DFT results

HSE06 hybrid DFT run on AlPt2Nb in P4/mmm, #123 (remark: without LO-TO splitting) finished: top optical phonon = 340 cm⁻¹